Compound & Case & Functional & Remark & Quadrupole coupling C_Q of ⁷¹Ga [MHz] & Field-gradient asymmetry η \\
\hline
amorphous In-Ga-Zn oxide (In:Ga:Zn = 1:3:6) & Ga atom (neighbours O at 1.86, 1.86, 1.87 and 1.90 Å; nearest metal Zn at 2.76 Å; 1.98 Å from the defect) at an O vacancy (charge +2; the missing O was bonded to 2 Ga and 1 Zn; nearest metals Ga at 2.0 Å, Zn at 2.5 Å, Zn at 3.1 Å, Ga at 3.2 Å and Zn at 3.4 Å) & HSE06 on r²SCAN geometries & such values missed their lab check; a learned potential made the glass; includes a lasting rearrangement of the glass & 30.2 & 0.35 \\